Calculated properties

[HSE06 on r2SCAN geometries] amorphous InGaZnO4 quenched at 270 K/ps, O atom (bonded to 3 In and 1 Ga; 2.89 Å from the defect) at an O vacancy holding one H (charge -1; as H on metal; the missing O was bonded to 2 In, 1 Ga and 1 Zn; nearest metals Ga at 1.8 Å, Zn at 1.9 Å, In at 2.3 Å, In at 3.5 Å and In at 3.6 Å) (remark: such values missed their lab check; a learned potential made the glass; metals trap two of the electrons, and in HSE06 such forms are almost never as stable as charge +1; includes a lasting rearrangement of the glass): nuclear quadrupole coupling constant C_Q of ¹⁷O = 1.87 MHz